Computed values

Crystal & Space group & Theory & Density [g/cm3] & Average nearest-neighbour interatomic distance [Å] & a-axis length [Å] & b-axis lattice constant [Å] & c [Å] & Average nearest-neighbor distance at the 4-coordinate B site [Å] \\
\hline
B4PAsSb2 & Amm2 & DFT (r2SCAN) & 5.349 & 2.088 & 3.496 & 6.993 & 9.972 & 2.150 \\